Computed values

crystal & case & theory & remark & bond length Ru-H [Å] & shortest bond length Ru-Ru [Å] & longest bond length Ru-Ru [Å] & bond length Ru-Si (to the adsorbate) [Å] \\
\hline
Ru(0001) with one hcp-bound O atom per four top-layer Ru atoms (2×2 periodicity) & surface Ru atom (bonded to H and 9 Ru, and to Si of the adsorbate; 1.1 Å below the adsorbate-free surface's top heavy atom) beside reacted SiH2I2 (split into HISi (on O and Ru), H (on Ru) and I (on Ru)), at a coverage of 0.99/nm² & r2SCAN+rVV10 & other products may be lower & 1.81 & 2.61 & 2.77 & 2.38 \\